DFT results

- La2Cu3Ga (space group Fmmm), (001) surface, ending in half a plane of CuGa over 2 Cu: r2SCAN meta-GGA work function Φ 4.0 eV
- monoclinic Ba₈IrO₂ (space group C2/m, no. 12), (001) surface, top layer O, then Ba: r2SCAN+rVV10 work function Φ 2.5 eV
- rhombohedral Rh₃In₂S₂ (space group R3̄m, no. 166), (101̄1) surface, top layer a half-occupied layer of RhIn, then S: r2SCAN meta-GGA work function Φ 4.5 eV
- orthorhombic Ba₂IrCuAl₄ (space group Amm2, no. 38), (100) surface, top layer a half-occupied layer of BaCu, then Al: r2SCAN meta-GGA work function Φ 2.7 eV